{"compound": "WZrS4", "system": "2D sheet", "method": "GGA-PBE", "E_vac − EF [eV]": 6.03}
{"compound": "Sn3S2Se4", "space_group": "R3, No. 146", "system": "1 GPa", "method": "PBE+D3(BJ)", "remark": "doubtful", "low-frequency dielectric constant": 20.8}